Calculated properties

cubic GeNi₂Ti (Fm3̄m)
functional: r2SCAN meta-GGA
bulk modulus K: 193 GPa

KZr2Te4 (R-3m)
functional: r²SCAN+rVV10
bulk modulus K: 34 GPa

Ag2CdSiTe4 (I-42m)
functional: r2SCAN meta-GGA
bulk modulus K: 45 GPa

tetragonal BaPt₃Si (P4mm)
functional: r2SCAN meta-GGA
bulk modulus K: 127 GPa

La5Sn2Bi2 (Cmce)
functional: r2SCAN meta-GGA
bulk modulus K: 48 GPa

orthorhombic As₂SSc₅ (Pnma)
functional: r2SCAN meta-GGA
bulk modulus K: 95 GPa

Ag7PbCr8Hf8S32 (Fmm2)
functional: r2SCAN meta-GGA
bulk modulus K: 75 GPa

orthorhombic GeSc₂Te₄ (Imma)
functional: r²SCAN+rVV10
bulk modulus K: 46 GPa

monoclinic Ag₁₆Hg₈S₂₄Se₈Sn₇V (Cm)
functional: r²SCAN+rVV10
bulk modulus K: 50 GPa

orthorhombic Cu₅Pd₆Ta (Cmmm)
functional: r2SCAN meta-GGA
bulk modulus K: 182 GPa

tetragonal Al₂GeHf (I4/mmm)
functional: r²SCAN+rVV10
bulk modulus K: 120 GPa

monoclinic Cu₁₃Ge₂ (C2/m)
functional: r2SCAN meta-GGA
bulk modulus K: 154 GPa